DFT results

double perovskite NbScBa₂O₆, at 16 GPa
functional: HSE06
computed smallest direct gap: 4.386 eV

CdScAlSe3Te [P1]
functional: evGW0@r²SCAN
computed band gap: 3.08 eV

orthorhombic Zr₂HfGeO₈ [Cmm2]
functional: r2SCAN
static dielectric constant: 37.9

monoclinic Lu₂YK₃Te₆ [C2/m]
functional: PBEsol
ε∞ (isotropic average): 6.985
direction-averaged n(0): 2.643